Calculated properties

Q: What does MACE-MPA-0 (machine-learned potential) give for H$_2$CdTiO$_4$ (space group Pm, #6)?
A: The ΔE$_f$ is -1.93 eV atom⁻¹.

Q: What does r2SCAN+rVV10 give for AuIn4 (space group I4/mmm) (remark: doubtful: it includes the strain energy of another functional's geometry)?
A: The ΔE$_f$ is -0.06 eV atom⁻¹.

Q: What does MACE-MPA-0 (machine-learned potential) give for Sr$_4$Nb$_2$O$_9$ (space group P$\bar{3}$m1, #164)?
A: The ΔE$_f$ is -2.96 eV atom⁻¹.

Task: estimate the DFT (PBEsol) result for Sc2GeSiO7 (space group Cm).
Answer: ΔE$_f$ -2.92 eV atom⁻¹

Task: estimate the SCAN result for Co$_2$P$_2$S$_3$Se$_3$ (space group R3, #146) (remark: doubtful: it includes the strain energy of another functional's geometry).
Answer: ΔE$_f$ -0.28 eV atom⁻¹

Task: estimate the DFT (PBE) result for Ba$_2$MgF$_6$ (space group P$\bar{3}$m1, #164).
Answer: ΔE$_f$ -3.60 eV atom⁻¹

Q: What does rev-vdW-DF2 give for NiZnO$_4$ (space group Amm2, #38)?
A: The ΔE$_f$ is -0.66 eV atom⁻¹.

Task: estimate the r2SCAN meta-GGA result for Cu$_2$NiSe$_3$ (space group P$\bar{6}$m2, #187) (remark: doubtful: it includes the strain energy of another functional's geometry).
Answer: ΔE$_f$ -0.13 eV atom⁻¹

Task: estimate the DFT (PBEsol) result for TaNb$_2$WO$_8$ (space group Cmm2, #35).
Answer: ΔE$_f$ -2.45 eV atom⁻¹

Task: estimate the r2SCAN meta-GGA result for a sheet of MnPS3 (remark: doubtful: it includes the strain energy of another functional's geometry).
Answer: ΔE$_f$ -0.34 eV atom⁻¹

Task: estimate the PET-OMAD-S (machine-learned potential) result for Al2NP (space group R3m).
Answer: ΔE$_f$ -0.69 eV atom⁻¹

Q: What does DFT (PBEsol) give for YInOSe (space group R3m)?
A: The ΔE$_f$ is -1.88 eV atom⁻¹.

Q: What does DFT (PBEsol) give for ZrNbF6 (space group Fm-3m)?
A: The ΔE$_f$ is -2.95 eV atom⁻¹.

Task: estimate the DFT (PBEsol) result for Li2SiO3 (space group Cmc21).
Answer: ΔE$_f$ -2.62 eV atom⁻¹
Experiment gives it a formation enthalpy of -1648.1 kJ/mol (298 K).

Task: estimate the revTPSS result for BaPdO$_2$ (space group P4/mmm, #123) (remark: doubtful: it includes the strain energy of another functional's geometry).
Answer: ΔE$_f$ -1.53 eV atom⁻¹

Q: What does PBE+U give for EuNi4Cd4 (space group P63/mmc)?
A: The ΔE$_f$ is 0.03 eV atom⁻¹.

Task: estimate the DFT (PBE) result for HfVRe (space group Imma) (remark: doubtful: it includes the strain energy of another functional's geometry).
Answer: ΔE$_f$ -0.41 eV atom⁻¹

Q: What does MACE-MPA-0+D3(BJ) (machine-learned potential) give for ordered WS$_{1.5}$Se$_{0.5}$ (space group P$\bar{3}$m1, #164)?
A: The ΔE$_f$ is -0.86 eV atom⁻¹.

Q: What does r2SCAN meta-GGA give for C14 ScFe$_2$ (space group P6$_3$/mmc, #194) (spin-polarized, FM) (remark: doubtful: it includes the strain energy of another functional's geometry)?
A: The ΔE$_f$ is -0.11 eV atom⁻¹.

Task: estimate the PET-OMAD-S+D3(BJ) (machine-learned potential) result for Sc$_6$InN$_7$ (space group R$\bar{3}$m, #166).
Answer: ΔE$_f$ -1.90 eV atom⁻¹

Task: estimate the RPBE result for Zr$_2$VIr$_3$Si$_3$ (space group Amm2, #38) (remark: doubtful: it includes the strain energy of another functional's geometry).
Answer: ΔE$_f$ -0.92 eV atom⁻¹

Task: estimate the DFT (PBEsol) result for IrPt$_3$Si$_4$ (space group Pm, #6).
Answer: ΔE$_f$ -0.77 eV atom⁻¹

Q: What does PET-OMat-S (machine-learned potential) give for PtNi$_4$ (space group R$\bar{3}$m, #166)?
A: The ΔE$_f$ is 0.03 eV atom⁻¹.

Task: estimate the r2SCAN+rVV10 result for TiMo$_2$CN$_2$ (space group P$\bar{3}$m1, #164) (remark: doubtful: it includes the strain energy of another functional's geometry).
Answer: ΔE$_f$ -0.75 eV atom⁻¹

Q: What does PET-MAD-S 1.6 (machine-learned potential) give for InGaAlSb$_3$ (space group P3m1, #156)?
A: The ΔE$_f$ is -0.23 eV atom⁻¹.

Q: What does r2SCAN+SOC give for Ga$_2$Ge$_2$Te$_5$ (space group P$\bar{3}$m1, #164) (remark: doubtful: it includes the strain energy of another functional's geometry)?
A: The ΔE$_f$ is -0.10 eV atom⁻¹.

Task: estimate the PET-OMAD-S (machine-learned potential) result for a sheet of In$_2$Sb$_2$SeTe$_5$.
Answer: ΔE$_f$ -0.20 eV atom⁻¹

Task: estimate the DFT (PBE) result for Mg$_2$CdZnO$_4$ (space group P3m1, #156) (P3m1 ordering, 10% unlike pairs).
Answer: ΔE$_f$ -1.88 eV atom⁻¹

Q: What does r2SCAN meta-GGA give for rock-salt LiCl (space group Fm-3m)?
A: The ΔE$_f$ is -2.08 eV atom⁻¹.
As measured, it has a formation enthalpy of -408.8 kJ/mol (cubic, 298 K).

Q: What does MACE-MPA-0 (machine-learned potential) give for PtGe3Se3Te (space group P4/mmm)?
A: The ΔE$_f$ is -0.13 eV atom⁻¹.

Q: What does BLYP give for Ba$_2$SnMnO$_6$ (space group P4/mmm, #123) (remark: not the ground state; doubtful: it includes the strain energy of another functional's geometry)?
A: The ΔE$_f$ is -2.24 eV atom⁻¹.

Q: What does PET-OMat-S (machine-learned potential) give for InGa$_2$AlAs$_4$ (space group Cm, #8)?
A: The ΔE$_f$ is -0.32 eV atom⁻¹.